DFT results

compound, system, functional, remark, "removal energy (at the easiest site found, with any ligands taken from the surface) [eV]"
"initially bare Ni(111), after adsorbing 1.6 Cl per nm²", "removal of one surface atom as Ni(g), 0.62 nm² cell", RPBE//r2SCAN+rVV10, not checked against measurements; an upper bound; its electronic state is in doubt, 4.94
"initially bare wurtzite ZnO(10-10), after adsorbing 4.5 HF per nm²", "removal of one surface atom as ZnF2(g), 1.34 nm² cell", rev-vdW-DF2//r2SCAN+rVV10, "not checked against measurements; a rebuilt layer, which a real surface needn't reach; an upper bound", 3.99
hydroxylated m-HfO2(001) (7.6 bridging OH nm⁻²) after exchange of 5.7 OH nm⁻² for F, "removal of one surface atom as HfF4(g), in-plane supercell area: 1.05 nm2", RPBE//r2SCAN+rVV10, not checked against measurements; an upper bound, 3.07
"bare Cu(100) following chlorine adsorption, 15.8 × 10¹⁴ cm⁻² Cl added", "removal of one surface atom as CuCl2(g), in-plane supercell area: 1.01 nm2", RPBE//r2SCAN+rVV10, "not checked against measurements; a rebuilt layer, which a real surface needn't reach; an upper bound", 0.68
rearranged OH-terminated amorphous InGaZnO4 after adsorption of 3.4 HCl/nm², "removal of one surface atom as GaCl3(g), in-plane supercell area: 1.16 nm2", r2SCAN+rVV10, "not checked against measurements; a rebuilt layer, which a real surface needn't reach; an upper bound; one patch of a glass that a learned potential made", 3.80
hydroxylated β-Ga2O3(010) surface (initially 5.8 terminal OH nm⁻² and 5.8 bridging OH nm⁻²) at an adsorbed HCl coverage of 4.4 nm⁻², "removal of one surface atom as H2O(g), in-plane supercell area: 1.37 nm2", rev-vdW-DF2//r2SCAN+rVV10, not checked against measurements; an upper bound, 0.60
"AlN(10-10), with one OH on each top Al and one H on each top N, after adsorbing 8.6 HCl per nm²", "removal of one surface atom as NH3(g), 0.93 nm² cell", RPBE//r2SCAN+rVV10, "not checked against measurements; a rebuilt layer, which a real surface needn't reach; an upper bound; the starting surface has a lower form", 1.39
"bare Ru(0001) following oxygen adsorption, 7.9 × 10¹⁴ cm⁻² O added", "removal of one surface atom as RuO4(g), in-plane supercell area: 0.76 nm2", r2SCAN+rVV10, not checked against measurements; an upper bound, 10.18
"bare Al(110) following nitrogen adsorption, 1.1 × 10¹⁴ cm⁻² N added", "removal of one surface atom as Al(g), in-plane supercell area: 0.90 nm2", RPBE//r2SCAN+rVV10, not checked against measurements; an upper bound, 3.15
"bare Mo(100) following nitrogen adsorption, 15.2 × 10¹⁴ cm⁻² N added", "removal of one surface atom as Mo(g), in-plane supercell area: 0.79 nm2", RPBE//r2SCAN+rVV10, "not checked against measurements; a rebuilt layer, which a real surface needn't reach; an upper bound; r2SCAN+rVV10's magnetism here may be an artefact", 5.13
initially clean Si(100)-p(2×2) with buckled dimers after adsorption of 5.1 HBr molecules per nm², "removal of one surface atom as SiBr4(g), in-plane supercell area: 1.18 nm2", RPBE//r2SCAN+rVV10, "not checked against measurements; a rebuilt layer, which a real surface needn't reach; an upper bound", 2.60
"bare W(110) following oxygen adsorption, 7.1 × 10¹⁴ cm⁻² O added", "removal of one surface atom as WO3(g), in-plane supercell area: 0.85 nm2", RPBE//r2SCAN+rVV10, not checked against measurements; an upper bound, 8.99
surface formed by adsorbing HF on bare MgO(100) at an areal density of 17.0 nm⁻², "removal of one surface atom as H2O(g), in-plane supercell area: 1.41 nm2", RPBE//r2SCAN+rVV10, "not checked against measurements; a rebuilt layer, which a real surface needn't reach; an upper bound", 0.16
"rearranged form of amorphous Si3N4 with NH2 and NH, after adsorbing 1.7 HCl per nm²", "removal of one surface atom as NH3(g), 1.16 nm² cell", r2SCAN+rVV10, "not checked against measurements; a rebuilt layer, which a real surface needn't reach; an upper bound; one patch of a glass that a learned potential made", 2.76
"fluorinated TiO2(110) (rutile, rearranged, with terminal F and μ-F) + 7.0 adsorbed HF per nm²", "removal of one surface atom as H2O(g), in-plane supercell area: 1.15 nm2", RPBE//r2SCAN+rVV10, "not checked against measurements; a rebuilt layer, which a real surface needn't reach; an upper bound; sensitive to the slab's thickness", 0.47
"monolayer MoS2, after adsorbing 5.7 O per nm²", "removal of one surface atom as SO2(g), 1.40 nm² cell", r2SCAN+rVV10, "not checked against measurements; a rebuilt layer, which a real surface needn't reach; an upper bound", 1.88